[r2SCANh] Bi7Ti16SbO44 in P1: calculated band gap = 3.35 eV
[r2SCAN meta-GGA] KOCN in Ima2: formation energy = -1.08 eV per atom
[r2SCAN+rVV10] SrMo₆Te₆ in P6̄: net magnetic moment = 0.00 μB per atom
[band alignment in G0W0 (on r2SCAN's bands)] La2Zr2O7 in Fd-3m, (211) surface (remark: a learned potential puts a cut that couldn't be used 0.40 J/m² lower): electron affinity by G0W0 = 0.76 eV
[r2SCAN+U] MgMn₂SnO₆ in R3: formation energy = -2.17 eV per atom
[an optimally tuned hybrid with spin-orbit coupling] Rb₄HgSe₃ in Cc: calculated band gap = 3.35 eV
[learned potential, on a structure that it relaxed and DFT didn't] Fe3Al in Fm-3m, (110) surface, slab: large: adsorption energy of N by a learned potential, on a structure that it relaxed and DFT didn't = -0.94 eV, adsorption energy of O by a learned potential, on a structure that it relaxed and DFT didn't = -0.94 eV, adsorption energy of N less that of O by a learned potential, on a structure that it relaxed and DFT didn't = 0.001 eV
[r2SCAN meta-GGA] Ba3Ag4Au4 in Immm, (110) surface: adsorption energy of whole H2 in r2SCAN = -0.07 eV
[the study of a defect (r2SCAN, against HSE06's band edges)] c-BP, nitrogen on the phosphorus site (NP): defect's formation energy in mid-gap, under the growth that favours it = 3.09 eV
[r2SCAN+rVV10] CdI2-type ZrSe₂: density = 5.37 g/cm³, energy above competing phases = -129 meV/atom, cohesive energy = 5.35 eV/atom [measured: density = 5.48 g/cm³ (hexagonal), cohesive energy = 5.09 eV per atom (heats of formation)]
[HSE06 hybrid DFT] Mg₄PdAl₃Cr₄S₁₆ in P2/m: largest atomic moment = 2.83 μB, magnetisation = 0.00 T, lead of parallel spins over the best other order = -13 meV per magnetic atom
[r2SCAN+rVV10] MoRhP in Pnma: elongation of the equilibrium shape = 1.03, flatness of the equilibrium shape = 1.05, share of the equilibrium shape on its main form of face = 34 %, mean surface energy of the equilibrium shape = 2.46 J/m², formation energy of a 5 nm particle = -0.397 eV per atom, sphericity of the equilibrium shape = 0.95
[r2SCAN meta-GGA] HfTi₂O₆ in C2/m: energy of a vacancy of O in a face = 5.85 eV
[r2SCAN meta-GGA] InCrO₃ in R3̄: formation energy = -2.09 eV per atom
[the study of a defect (r2SCAN+rVV10, along one configuration coordinate)] ordered CdSn₀.₅Si₀.₅As₂ in I4̄, bismuth on the tin site (BiSn): width of the defect's emission band at half its height, at 300 K = 0.18 eV, defect's Huang-Rhys factor = 3.7
[r2SCAN+rVV10] Mg3Bi4Sb2 in P-1, (001) surface: surface energy = 0.56 J/m²
[HSE06+D3] chalcopyrite AgAlS2 in I-42d: calculated least direct gap = 3.29 eV, calculated band gap with spin-orbit coupling = 3.28 eV, density = 4.03 g/cm³, energy above competing phases = -47 meV/atom [measured: band gap = 3.13 eV (chalcopyrite), density = 3.94 g/cm³ (chalcopyrite)]
[r2SCAN meta-GGA] BaLaPd₂Sb₂ in P3̄m1: density = 7.26 g/cm³, energy above competing phases = -21 meV/atom, cohesive energy = 4.38 eV/atom, states at Fermi level = 0.27 per eV per atom
[r2SCAN meta-GGA] (110)-oriented ordered VW₀.₅Mo₀.₅ surface in F4̄3m: work function = 4.78 eV
[r2SCAN meta-GGA] (001)-oriented Ti₂NbGa surface in Cmcm: work function = 4.31 eV
[r2SCAN+rVV10] β-Y (remark: the magnetic order is undecided): net magnetic moment = 0.49 μB per atom
[r2SCAN meta-GGA] BaLa₂(Te₃O₈)(TeO₃)₂ in C2/c: density = 5.77 g/cm³, energy above competing phases = -7 meV/atom, cohesive energy = 4.79 eV/atom
[optB88-vdW] Bi₂GaSe₄ in R3̄m: formation energy = -0.35 eV per atom
[r2SCAN meta-GGA] (211)-oriented Y₂AgGa surface in Fm3̄m: work function = 3.33 eV
[r2SCAN meta-GGA] ε-TaN in P6̄2m, isolated Be solute atom: heat of solution of Be on N's site = 3.23 eV, heat of solution of Be on N's site at saturation = 3.70 eV, change of volume by one atom of Be on N's site = 5.4 Å³
[r2SCAN+rVV10] In2TeS2 in I41md, (110) surface: surface energy = 0.49 J/m²
[r2SCAN meta-GGA] (103)-oriented Y₃AsS₂ surface in Immm (remark: on (103), with the saddle 0.03 eV below the gas): barrier to splitting gaseous H2O in r2SCAN = 0.00 eV
[r2SCAN+rVV10] MgHfBr6 in P-31c: volume = 29.6 Å³ per atom
[r2SCAN meta-GGA] CNSOF₅ in P1̄: electronic permittivity by r2SCAN = 2.09
[HSE06 hybrid DFT] Sr₂La₂O₅ in C2/c: calculated band gap = 4.51 eV
[r2SCAN+rVV10] Bi₂W₃O₁₀(TeO₃)₂ in C2/c, neutral missing tellurium atom (VTe), Te-rich: formation energy = 5.22 eV
[HSE06 hybrid DFT] orthorhombic Cs₂MoO₄: calculated least direct gap = 6.19 eV